Simulation summary

With r²SCAN, we obtain for TmTl3 in Pm-3m a median phonon energy weighted by contribution to the resistivity at 77 K of 6.5 meV.
With PBEsol + SOC, we obtain for half-Heusler MgPtSb in F-43m a median phonon energy weighted by contribution to the resistivity at 77 K of 9.6 meV.
Calculations on DyPtGa in Pnma with r²SCAN yield a median phonon energy weighted by contribution to the resistivity at 77 K of 9.2 meV.
Calculations on Sn4P3 in R-3m, No. 166 with r²SCAN yield a median phonon energy weighted by contribution to the resistivity at 77 K of 11 meV.
With r²SCAN, we obtain for pyrite-type PdSe2 a median phonon energy weighted by contribution to the resistivity at 77 K of 11 meV.
With r²SCAN, we obtain for Zr2InN in R-3m, No. 166 a median phonon energy weighted by contribution to the resistivity at 77 K of 16 meV.
With r²SCAN, we obtain for Mo2AlC in R3m, No. 160 a median phonon energy weighted by contribution to the resistivity at 77 K of 21 meV.
With r²SCAN, we obtain for V3AlC2 in P6_3/mmc, No. 194 a median phonon energy weighted by contribution to the resistivity at 77 K of 28 meV.
Calculations on Y2PSe in R-3m, No. 166 with r²SCAN yield a median phonon energy weighted by contribution to the resistivity at 77 K of 17 meV.
Calculations on Rh3Te8 in R-3 with PBEsol + SOC yield a median phonon energy weighted by contribution to the resistivity at 77 K of 10 meV.
Calculations on La3Ni4Si4 in Immm, No. 71 with r²SCAN yield a median phonon energy weighted by contribution to the resistivity at 77 K of 11 meV.
With r²SCAN, we obtain for Ti3GeN2 in P6_3/mmc, No. 194 a median phonon energy weighted by contribution to the resistivity at 77 K of 22 meV.
With r²SCAN, we obtain for cubic ZrPt3 a median phonon energy weighted by contribution to the resistivity at 77 K of 13 meV.
Calculations on TbNiGe3 in Cmmm, No. 65 with r²SCAN yield a median phonon energy weighted by contribution to the resistivity at 77 K of 12 meV.
With r²SCAN, we obtain for A15 Zr3Au a median phonon energy weighted by contribution to the resistivity at 77 K of 13 meV.
Calculations on ScZr3Sn2C2 in P3m1, No. 156 with PBEsol + SOC yield a median phonon energy weighted by contribution to the resistivity at 77 K of 12 meV.